Computed values

Formula	Symmetry	System	Functional	Remark	Result
tetragonal BGaZr4	P4/mcc, #124	-	PET-OMAD-S (machine-learned potential)	-	heat of formation -0.43 eV atom⁻¹
tetragonal Hf2Ni4Sb4Zr	I-42m, #121	-	MACE-MPA-0 (machine-learned potential)	-	shear modulus (VRH average) 61.90 GPa; isotropic Young's modulus in the Voigt–Reuss–Hill (VRH) scheme 158.0 GPa; stiffness matrix element C11 207.7 GPa; stiffness matrix element C12 76.06 GPa; stiffness matrix element C13 75.04 GPa; stiffness matrix element C33 191.9 GPa
CoAu2AgIn2	R3m	on the lattice of PdAu2AgIn2	BLYP	-	mean density of states in a window of roughly ±0.2 eV centred on E_F 0.806 states/eV per atom; spin polarization ratio near the Fermi energy -55.14 %; largest on-site spin moment 1.722 Bohr magnetons
monoclinic Hg2MgTe6Zn3	C2, #5	(001) in-plane biaxial strain of -1.6%	r2SCAN	-	m_e* 0.10 m0
tetragonal GeMn8	I4/mmm, #139	(001) in-plane biaxial strain of -1.6%	r2SCAN	-	computed E_g 0.00 eV
monoclinic AgLaSe3Sr	C2/m, #12	(010) in-plane biaxial strain of -0.75%	HSE06	-	volume 27.9 Å³ per atom
rhombohedral C2Ga13	R-3m, #166	-	PBEsol	-	bulk modulus B_0 73 GPa
tetragonal Al2NiRu	P4/mmm, #123	-	GAM	-	heat of formation -0.70 eV atom⁻¹
orthorhombic Al3CoHf2	Cmmm, #65	in the Ti2CoAl3 lattice	r2SCAN	-	computed E_g 0.00 eV
orthorhombic AgHf2	Cmmm, #65	-	LDA	doubtful: it includes the strain energy of another functional's geometry	heat of formation 0.06 eV atom⁻¹
tetragonal ordered Sn0.2Si0.8	I41/amd, #141	-	PET-MAD-S 1.6 (machine-learned potential)	-	bulk modulus B_0 75 GPa
cubic AuPbSb	F-43m, #216	-	optB88-vdW	-	volume 28.8 Å³ per atom
orthorhombic Cu2SnTe3	Imm2, #44	(010) in-plane biaxial strain of +0.5%	optB88-vdW	-	mean density of states in a window of roughly ±0.2 eV centred on E_F 0.219 states/eV per atom; total energy per atom referenced to zero strain 0.465 meV atom⁻¹; mean biaxial stress (tension positive) 0.394 GPa
rhombohedral BaCuZn2	R-3m, #166	-	vdW-DF-C09	-	heat of formation -0.13 eV atom⁻¹
2H delafossite CuO2Y	-	(10-10) in-plane biaxial strain of +1.2%	MVS	doubtful	harmonic mean of the directional hole effective masses 1.896 m0
monoclinic Ge4Si7Sn	Cm, #8	(010) in-plane biaxial strain of -3%	LDA	-	total energy per atom referenced to zero strain 22.91 meV atom⁻¹; mean biaxial stress (tension positive) -5.575 GPa
monoclinic C10H10F6IN2P	C2/m, #12	-	HSE06+D3(BJ)	-	computed E_g 4.72 eV
rhombohedral CdGa2O6Si	R3, #146	-	MACE-MPA-0 (machine-learned potential)	-	shear modulus (VRH average) 77.75 GPa; isotropic Young's modulus in the Voigt–Reuss–Hill (VRH) scheme 204.6 GPa; stiffness matrix element C11 340.1 GPa; stiffness matrix element C12 157.6 GPa; stiffness matrix element C13 88.57 GPa; stiffness matrix element C33 323.3 GPa
hexagonal Ag2BaSi	P63/mmc, #194	-	PET-MAD-S 1.6 (machine-learned potential)	-	volume 25.5 Å³ per atom
triclinic Cl10Ge4H6Sn4	P-1, #2	-	MS0	-	m_e* 1.26 m0
C3H3IO2	Cmce	at 1 GPa	HSE06+D3(BJ)	-	m_e* 1.67 m0
rhombohedral Ag2GaPdSc4	R-3m, #166	-	PBEsol	-	volume 18.6 Å³ per atom
tetragonal Cu3Ga5Ru	I-4m2, #119	under 5 GPa pressure	TPSS	-	computed E_g 0.00 eV
hexagonal Bi2FeNb6	P-62m, #189	-	r2SCAN+rVV10	-	heat of formation 0.12 eV atom⁻¹
rhombohedral Ba2LaO6Ta	R-3, #148	under uniaxial strain of +1.5% in the [1-100] direction	r2SCAN	-	volume 16.2 Å³ per atom
tetragonal Fe4GaHf5	P4/mmm, #123	-	PBEsol	-	Poisson's ratio (Voigt–Reuss–Hill average) 0.331; isotropic aggregate V_P 4.447 km s⁻¹; speed of sound (shear waves, polycrystal) 2.236 km s⁻¹; Debye temperature Θ_D from the average sound velocity 299.5 K
trigonal C4HfMoSi2	P3m1, #156	in the TiMoSi2C4 lattice	r2SCAN+SOC	-	mean density of states in a window of roughly ±0.2 eV centred on E_F 0.245 states/eV per atom
C4O2Se4	P21/c	-0.75% biaxial strain in the (010) plane	r2SCAN+D3(BJ)	-	volume 18.8 Å³ per atom
RuGe3O8	Immm	-	SevenNet-l3i5 (machine-learned potential)	-	bulk modulus B_0 212 GPa
tetragonal Au4MnNb5	P4/mmm, #123	-	PET-OMat-S (machine-learned potential)	-	heat of formation -0.10 eV atom⁻¹
hexagonal AlC2OTi4	P-6m2, #187	-	r2SCAN	-	heat of formation -1.42 eV atom⁻¹
trigonal CoH6KZn	P312, #149	under 10 GPa pressure	PBEsol	-	volume 8.6 Å³ per atom